Within PBEsol + transition-state theory with r²SCAN vibrations, the Si vacancy on the Si-terminated B20-RhSi(110) surface (non-reconstructed surface, lowest-γ termination) (remark: the same calculation in r2SCAN missed its lab check on pure metals' adatoms) is found to have a log10 of the [001]-direction defect diffusion coefficient in cm²/s at 300 °C of -17.1, a base-10 logarithm of the surface mass-transport coefficient δD in cm³ s⁻¹ in the [001] direction at 100 °C, stoichiometric material of -43.2, a base-10 logarithm of the surface mass-transport coefficient δD in cm³ s⁻¹ in the [001] direction at 300 °C, stoichiometric material of -31.6 and a base-10 logarithm of the surface mass-transport coefficient δD in cm³ s⁻¹ in the [001] direction at 400 °C, stoichiometric material of -28.4. Within PBEsol + transition-state theory with r²SCAN vibrations, Si–vacancy pair on the Zr sublattice in orthorhombic zirconium monosilicide [Cmcm, No. 63] (remark: the same calculation in r2SCAN missed its lab check on diffusion in compounds; a lower path may exist) is found to have a log10 of the defect diffusion coefficient along the a axis in cm²/s at 300 °C of -26.2. A Rh vacancy (V_Rh) in orthorhombic Rh2Si [Pnma, No. 62] was studied in RPBE + transition-state theory with r²SCAN vibrations (remark: the same calculation in r2SCAN missed its lab check on diffusion in compounds), where its log10(D_defect,c / cm² s⁻¹) at 300 °C equals -13.4. Al–vacancy pair on the Ca sublattice in tetragonal Al4Ca [I4/mmm, No. 139] was studied in r²SCAN + transition-state theory with r²SCAN vibrations (remark: this method missed its lab check on diffusion in compounds; a lower path may exist), where its base-10 logarithm of the point-defect diffusivity (cm²/s) at 300 °C for migration within the basal plane equals -18.9. the Lu vacancy on the Lu-terminated (010) surface of CrB-type LuSi (non-reconstructed surface, lowest-γ termination) was studied in PBEsol + transition-state theory with r²SCAN vibrations (remark: the same calculation in r2SCAN missed its lab check on pure metals' adatoms; uses lower magnetic states in which it wasn't relaxed; this ideal face wouldn't be stable in equilibrium), where its log10 D_defect (cm²/s) at 300 °C, ⊥ [001] equals -28.4, its base-10 logarithm of the surface mass-transport coefficient δD in cm³ s⁻¹ across [001] at 100 °C, stoichiometric material equals -58.1, its base-10 logarithm of the surface mass-transport coefficient δD in cm³ s⁻¹ across [001] at 300 °C, stoichiometric material equals -41.1 and its base-10 logarithm of the surface mass-transport coefficient δD in cm³ s⁻¹ across [001] at 400 °C, stoichiometric material equals -36.4. A Sc vacancy (V_Sc) in cubic Al2Sc [Fd-3m, No. 227] was studied in PBEsol + transition-state theory with r²SCAN vibrations (remark: the same calculation in r2SCAN missed its lab check on diffusion in compounds), where its lg D of the migrating defect, D in cm² s⁻¹, 300 °C equals -10.1. the Al monovacancy on the Ca termination of C15-type Al2Ca(311) (non-reconstructed surface, lowest-γ termination) was studied in PBEsol + transition-state theory with r²SCAN vibrations (remark: the same calculation in r2SCAN missed its lab check on pure metals' adatoms; this ideal face wouldn't be stable in equilibrium), where its log10 of the [0-11]-direction defect diffusion coefficient in cm²/s at 300 °C equals -9.2, its base-10 logarithm of the surface mass-transport coefficient δD in cm³ s⁻¹ in the [0-11] direction at 100 °C, stoichiometric material equals -24.4, its base-10 logarithm of the surface mass-transport coefficient δD in cm³ s⁻¹ in the [0-11] direction at 300 °C, stoichiometric material equals -19.0 and its base-10 logarithm of the surface mass-transport coefficient δD in cm³ s⁻¹ in the [0-11] direction at 400 °C, stoichiometric material equals -17.5. Within PBEsol + transition-state theory with r²SCAN vibrations, the scandium monovacancy on the mixed scandium–silicon termination of CrB-type ScSi(010) (non-reconstructed surface, lowest-γ termination) (remark: the same calculation in r2SCAN missed its lab check on pure metals' adatoms) is found to have a log10 of the [001]-direction defect diffusion coefficient in cm²/s at 300 °C of -28.0, a base-10 logarithm of the surface mass-transport coefficient δD in cm³ s⁻¹ in the [001] direction at 100 °C, stoichiometric material of -59.5, a base-10 logarithm of the surface mass-transport coefficient δD in cm³ s⁻¹ in the [001] direction at 300 °C, stoichiometric material of -41.9 and a base-10 logarithm of the surface mass-transport coefficient δD in cm³ s⁻¹ in the [001] direction at 400 °C, stoichiometric material of -37.0. V_Ni-V_Al divacancy in orthorhombic Ni5Al3 [Cmmm, No. 65] (axes labelled so that a is shorter than b) was studied in PBEsol + transition-state theory with r²SCAN vibrations (remark: the same calculation in r2SCAN missed its lab check on diffusion in compounds; a lower path may exist), where its log10 of the defect diffusion coefficient along the b axis in cm²/s at 300 °C equals -14.9. Within r²SCAN + transition-state theory with r²SCAN vibrations, the Pt vacancy on Al/Pt-terminated fluorite PtAl2(110) (without surface reconstruction) (remark: this method missed its lab check on pure metals' adatoms; a lower path may exist; may not be converged with the cell's size; this ideal face wouldn't be stable in equilibrium) is found to have a log10 of the [-110]-direction defect diffusion coefficient in cm²/s at 300 °C of -15.7, a base-10 logarithm of the surface mass-transport coefficient δD in cm³ s⁻¹ in the [-110] direction at 100 °C, stoichiometric material of -43.2, a base-10 logarithm of the surface mass-transport coefficient δD in cm³ s⁻¹ in the [-110] direction at 300 °C, stoichiometric material of -31.1 and a base-10 logarithm of the surface mass-transport coefficient δD in cm³ s⁻¹ in the [-110] direction at 400 °C, stoichiometric material of -27.7. the Al vacancy on Au-terminated fluorite AuAl2(100) (ideal cut, lowest-energy termination) was studied in PBEsol + transition-state theory with r²SCAN vibrations (remark: the same calculation in r2SCAN missed its lab check on pure metals' adatoms; its lowest form is 2 × Al vacancy plus Al adatom; a lower form of the defect may exist; this ideal face wouldn't be stable in equilibrium), where its log10 D of the defect itself, not weighted by its concentration, in cm²/s at 300 °C equals -8.8, its log10 of the surface-layer thickness–diffusivity product for mass transport (δD, cm^3 s^-1), 100 °C, at exact stoichiometry equals -23.2, its log10 of the surface-layer thickness–diffusivity product for mass transport (δD, cm^3 s^-1), 300 °C, at exact stoichiometry equals -18.4 and its log10 of the surface-layer thickness–diffusivity product for mass transport (δD, cm^3 s^-1), 400 °C, at exact stoichiometry equals -17.1. the Si adatom on the Si-terminated (101) surface of ThSi2-type LaSi2 (without surface reconstruction) was studied in RPBE + transition-state theory with r²SCAN vibrations (remark: the same calculation in r2SCAN missed its lab check on pure metals' adatoms; its lowest form is Si vacancy plus 2 × Si adatom; a lower path may exist; another, rearranged cut of this plane is lower; this ideal face wouldn't be stable in equilibrium), where its log10 of the [010]-direction defect diffusion coefficient in cm²/s at 300 °C equals -7.9.